| compound | case | theory | remark | result |
|---|---|---|---|---|
| hydroxyl-terminated bixbyite In2O3(111) with 3.4 bridging OH groups per square nanometer | In atom (in C2H6In; bonded to 2 C, and to 2 O of the surface) of the adsorbed product of the step O-H* + InMe3 → O-InMe2* + CH4, coverage 0.56 per nm² | HSE06 ΔSCF on r2SCAN+rVV10 geometries | its lab check passed, but had no case like this; the product may have lower forms | In 3d5/2 BE shift from the substrate signal 0.51 eV |
| clean (110)-oriented InP surface | surface In atom (bonded to 3 P, and to C of the adsorbate; level with the adsorbate-free surface's top heavy atom) beside the adsorbed product of the step AlMe3 → AlMe2* + Me*, coverage 0.68 per nm² | r2SCAN ΔSCF on r2SCAN+rVV10 geometries | its lab check passed, but had no case like this; the product may have lower forms | In 3d5/2 BE shift from the substrate signal -0.31 eV; ΔBE_initial(In 3d5/2) vs. substrate peak -0.60 eV; core-hole screening contribution to the In 3d5/2 BE shift relative to the substrate signal 0.29 eV |